Crystal & Symmetry & System & Functional & Remark & Result \\
\hline
V2Mo2S5Se3 & Pm & neutral antisite Se on the Mo sublattice (next to 6 S), 24-atom host supercell & PBEsol+DMFT & - & largest lasting moment of a d shell in the paramagnet 0.309 μB; largest instantaneous moment of a d shell 1.816 μB \\
PtMo3SeS3Te4 & R3m & - & PBEsol+DMFT & - & largest lasting moment of a d shell in the paramagnet 0.000 μB; largest instantaneous moment of a d shell 1.734 μB; mass enhancement of the quasiparticles 1.030 \\
NiLaCa2 & P4mm & - & PBEsol+DMFT & - & largest lasting moment of a d shell in the paramagnet 0.064 μB; largest instantaneous moment of a d shell 0.978 μB; mass enhancement of the quasiparticles 1.081 \\
CoFe5 & P4/mmm & Co-site Cu, substituted fraction x = 1/4 & PBEsol+DMFT & - & largest lasting moment of a d shell in the paramagnet 1.977 μB; largest instantaneous moment of a d shell 2.437 μB \\
LiAg3Ru2O6 & C2/m & (010) surface, 4.4 Å film & PBEsol+DMFT & - & largest lasting moment of a d shell in the paramagnet 0.497 μB; largest instantaneous moment of a d shell 1.536 μB \\
Ti2MgO4 & Cmcm & - & PBEsol+DMFT & - & largest lasting moment of a d shell in the paramagnet 0.197 μB; largest instantaneous moment of a d shell 1.341 μB; mass enhancement of the quasiparticles 1.428 \\
MgNi4O8 & R-3m & S substituting for O (3-fold site), 1 in 16 & PBEsol+DMFT & not the ground state & largest lasting moment of a d shell in the paramagnet 1.835 μB; largest instantaneous moment of a d shell 1.882 μB \\
CoMnBaP2 & I-4m2 & (100) slab, 7.6 Å thick film & PBEsol+DMFT & - & largest lasting moment of a d shell in the paramagnet 3.281 μB; largest instantaneous moment of a d shell 3.474 μB \\
Ir5MnMg2B2 & P4/mbm & - & PBEsol+DMFT & not the ground state & largest lasting moment of a d shell in the paramagnet 3.119 μB; largest instantaneous moment of a d shell 3.374 μB \\
MnNi5P & P4/mmm & neutral Mn vacancy, 28-atom cell & PBEsol+DMFT & - & largest lasting moment of a d shell in the paramagnet 3.672 μB; largest instantaneous moment of a d shell 3.811 μB \\
RuSrBa2O6 & R-3 & - & PBEsol+DMFT & not the ground state & largest lasting moment of a d shell in the paramagnet 1.500 μB; largest instantaneous moment of a d shell 2.132 μB \\
Sc3Ru2In3 & P31m & neutral Sc vacancy, 24-atom cell & PBEsol+DMFT & - & largest lasting moment of a d shell in the paramagnet 0.103 μB; largest instantaneous moment of a d shell 1.482 μB \\
MoNb2Se4Te2 & P3m1 & Nb-site Ta (site 2 of 2), Ta doping level: 12.5% & PBEsol+DMFT & - & largest lasting moment of a d shell in the paramagnet 0.313 μB; largest instantaneous moment of a d shell 1.800 μB \\
D019 GaFe3 & P63/mmc & Fe-site Ag, Ag doping level: 16.7% & PBEsol+DMFT & - & largest lasting moment of a d shell in the paramagnet 1.833 μB; largest instantaneous moment of a d shell 2.353 μB \\
D022 VAl3 & I4/mmm & - & PBEsol+DMFT & - & largest lasting moment of a d shell in the paramagnet 0.157 μB; largest instantaneous moment of a d shell 1.845 μB; mass enhancement of the quasiparticles 1.253 \\
cubic Laves phase Co2Ta & - & - & PBEsol+DMFT & - & largest lasting moment of a d shell in the paramagnet 0.270 μB; largest instantaneous moment of a d shell 1.498 μB \\